Simulation summary

Formula; Space group; System; Functional; Remark; Result
β-Si3N4(0001) with 6.0 OH and 6.0 NH per nm²; -; Al atom (bonded to 3 Cl, and to O of the surface) of intact adsorbed AlCl3, coverage 0.67 per nm²; PBEsol ΔSCF on r2SCAN+rVV10 geometries; "its lab check passed, but had no case like this; the surface is metastable, as it has a lower form; its calibration, in a metal, may not carry over; a bond of the surface opens"; core-level Al 2p3/2 binding energy (from the vacuum level of the adsorbate-free surface, calibrated to one measured line) 80.12 eV
BiSbTe₃; No. 10; manganese on the antimony site (Mn_Sb), an ordered alloy; DD-RSH-CAM; "a further charge may be stable; this method missed its lab check"; "highest stable charge 0.00 e; lowest stable charge -1 e"
a-CaMgSi₂O₆; -; reaction Mg-O + HF → Mg-F + H-O of one molecule with one Mg-O bond, at one 1.9 Å bond picked for a low transition state, with the attacked Mg bonded to 4 O, and the leaving O to 1 Si and 1 Mg at an angle of 141° to the bond, in the product; r2SCAN+rVV10; "a learned potential made the glass; other bonds change too; the molecule falls apart with no barrier; the attacked bond doesn't fully break"; "distance from the attacked Mg to the leaving O 2.18 Å; distance from the attacked Mg to the molecule's F 1.83 Å; distance from the molecule's F to the transferred H 3.31 Å; distance from the leaving O to the transferred H 1.01 Å"
InGaZnO4; P2/m; Os on Ga's site, Ga and Zn ordered in rows, charge 0, spin 3/2, about Cs symmetry, nucleus: Ga with 5 O at 1.84 to 2.24 Å, 3.44 Å from the atom with the most spin, mean of 2 alike; DD-PBE0 on HSE06 geometries; -; "quadrupole coupling eQVzz/h of ⁶⁹Ga 16.7 MHz; net spin on the atom (in its Voronoi cell) 0.014 electrons"